Computed values

compound	symmetry	case	method	remark	result
Pd	-	(10-10)-oriented film, about 9 Å thick	LDA	-	density of states within about 0.2 eV of the Fermi level 1.673 states/eV per atom
(11-20) SrIn2P2 surface	No. 194	6.1 Å film	PBE	doubtful: it includes the strain energy of another functional's geometry	surface energy 0.8 J/m²
(10-10) TiAlC2 surface	No. 166	5.3 Å film	LDA	-	density of states within about 0.2 eV of the Fermi level 0.393 states/eV per atom
MgZnCdO3	No. 8	-	LDA	doubtful	hole mass (harmonic mean over directions) 0.438 m_e